With the study of doping limits (r²SCAN, against HSE06's band edges), we obtain for zinc-blende MgS a p-type doping limit above the valence-band top of 0.56 eV and a n-type doping limit below the conduction-band bottom of -0.617 eV.
Calculations on tetragonal In2TeSe4 (I4/m) with the study of doping limits (r²SCAN+rVV10, against HSE06's band edges) yield a p-type doping limit above the valence-band top of 0.54 eV.
Calculations on rhombohedral Sc6TeO12 (R-3) with the study of doping limits (r²SCAN, against HSE06's band edges) yield a p-type doping limit above the valence-band top of 1.55 eV and a n-type doping limit below the conduction-band bottom of 1.67 eV.
Calculations on orthorhombic K2Te3 (Cmc21) with the study of doping limits (r²SCAN+rVV10, against HSE06's band edges) yield a p-type doping limit above the valence-band top of -0.04 eV.